First-principles data

Task: estimate the the study of doping limits (r²SCAN+rVV10, against HSE06's band edges) result for Sc2SnSe4 (space group Pnma).
Answer: p-type Fermi-level pinning energy above the valence-band maximum 0.18 eV and n-type doping limit below the CBM 0.59 eV

Task: estimate the VASP (PBEsol with hybrid band edges) result for AlN, doped with 10^19 cm⁻³ Mg, grown at 750 °C with anion share 1.
Answer: acceptor binding energy 1.22 eV

Task: estimate the VASP (PBEsol) result for 10^20.3 cm⁻³ Be-doped GaSb from growth at 600 °C and anion share 0.7 (remark: in holes, at the solubility limit).
Answer: log10 doping limit (cm⁻³) 20.38

Q: What does r²SCAN give for Na3SiS3F (space group R3m)?
A: The density is 2.20 g/cm^3 and the atomisation energy per atom is 3.82 eV per atom.

Task: estimate the RPBE result for the (101) face of orthorhombic WP.
Answer: RPBE ΔE_ads(*O) -0.71 eV

Q: What does r²SCAN give for the (10-14) face of TbAlCH (space group R-3m)?
A: The E_surf is 1.40 J/m².

Task: estimate the HSE06, changed by as much as spin-orbit coupling changes PBE's result for KSiBO4 (space group P31c) (gap: HSE06, wavelength: 193, thickness: 500).
Answer: computed electronic band gap Eg with SOC included 7.30 eV

Task: estimate the r²SCAN result for SrCd2Br6 (space group C2/m).
Answer: electron effective mass m* 0.38 m₀

Task: estimate the r²SCAN+rVV10 result for Cd5O2(OH)6 (space group R-3m).
Answer: atomic volume 11.5 Å³/atom

Task: estimate the DFT code (r²SCAN) result for SnSe, doped with 10^19.08 cm⁻³ Na, grown at 310 °C with anion share 1 (remark: an upper limit).
Answer: common logarithm of the compensating charge per cubic centimetre 12

Q: What does r²SCAN+rVV10 give for the (111) face of Rh4H3 (space group Pm-3m)?
A: The E_surf is 1.81 J/m².

Experimentally, CuI (F-43m) has a density of 5.67 g/cm³ (cubic, 298 K).
Task: estimate the r²SCAN+D4 result for zincblende CuI.
Answer: density 5.88 g/cm^3 and ΔE vs. competing phases 25 meV/atom

Task: estimate the r²SCAN result for Cs4Li3F7 (space group C2/c).
Answer: computed Eg 5.85 eV

Q: What does r²SCAN give for ThAl4 (space group I4/mmm)?
A: The magnetic moment is 0.00 μB/atom.

As measured, PbI2 (CdI2 type, P-3m1) has a formation enthalpy of -175 kJ/mol.
Q: What does r²SCAN+rVV10 give for PbI2 (space group P4/nmm)?
A: The formation energy per atom is -0.59 eV per atom.

Q: What does r²SCAN give for Si: silicon with 3 N added, in charge state +1, structure 472684?
A: The total energy change from the initial state is -4.50 eV.